{"formula": "BaRaCaWO6", "sg": "#216", "xc": "r²SCAN+D3(BJ)", "mean electron mass [electron masses]": 0.82}
{"formula": "arsenic sulfoiodide (AsSI)", "sg": "#12", "xc": "r²SCAN+D3(BJ)", "energy of formation [eV per atom]": -0.33}
{"formula": "FeCo2Mg4", "sg": "#139", "case": "in the FeCo2Al4 lattice", "xc": "MACE-MPA-0 (machine-learned potential)", "lowest optical phonon at the zone centre (negative if imaginary) [cm⁻¹]": -118.8}
{"formula": "L12 Pt3Ag", "sg": "Pm-3m", "case": "-0.8% uniaxial strain along [001]", "xc": "EAM (force field)", "lowest optical phonon at the zone centre (negative if imaginary) [cm⁻¹]": 102.1}
{"formula": "TaSnSSe3", "sg": "#156", "xc": "RPA@r²SCAN", "energy of formation [eV per atom]": -0.54}
{"formula": "MgRuGa", "sg": "#47", "xc": "r²SCAN+rVV10", "density of states within about 0.2 eV of the Fermi level [states/eV per atom]": 0.563, "mean Fermi velocity [10⁵ m/s]": 4.775}
{"formula": "SrLa2Cu", "sg": "#99", "xc": "PET-OMat-S (machine-learned potential)", "shear modulus (Hill average) [GPa]": 14.53, "Young's modulus (Hill average) [GPa]": 36.16, "elastic constant C11 [GPa]": 47.74, "elastic constant C12 [GPa]": 13.09, "elastic constant C13 [GPa]": 13.51, "elastic constant C33 [GPa]": 37.46}
{"formula": "Y3PdZn2", "sg": "P4/mmm", "xc": "DFT (PBEsol)", "resistivity times mean free path, ρλ (in the basal plane) [10⁻¹⁶ Ω m²]": 13.26, "resistivity times mean free path, ρλ (along c) [10⁻¹⁶ Ω m²]": 26.31, "Poisson's ratio (Hill average)": 0.289, "longitudinal speed of sound in a polycrystal [km/s]": 4.405, "transverse speed of sound in a polycrystal [km/s]": 2.398, "elastic Debye temperature [K]": 286.9}
{"formula": "RbAlSbH", "sg": "#156", "xc": "GAM", "computed band gap [eV]": 1.35}
{"formula": "TiRuAl2", "sg": "#123", "xc": "r2SCAN meta-GGA", "elastic Debye temperature [K]": 539.0}
{"formula": "In2Sb2S3Se3", "sg": "#160", "xc": "DFT-LDA", "volume [Å³ per atom]": 23.5}
{"formula": "anhydrous copper nitroprusside (FeCuC5N6O)", "case": "-2.4% equibiaxial strain in (001)", "xc": "HSE06 hybrid DFT", "lowest optical phonon at the zone centre (negative if imaginary) [cm⁻¹]": -55.90}